Calculated properties

Within r2SCAN+rVV10, the reaction GaCl3(g) + H* → GaCl2* + HCl(g) (exchange with a surface group; the two bonds swap partners) at a surface Sn atom next to Ge on H-covered Ge(001)-2×1 (2.56 nm² cell) is found to have a Ga–Sn distance for the bond formed in the reaction, in the product of 2.58 Å.